compound, symmetry, system, method, remark, result
NbSnS4, -, sheet, GGA-PBEsol, doubtful, electron work function 5.63 eV
Co3PdCu2, P3m1, -, revPBE, -, N(E) within ~0.2 eV of E_F 0.821 states/eV per atom; spin polarization near the Fermi level -59.98 %; largest single-site spin moment (m_max) 1.800 Bohr magnetons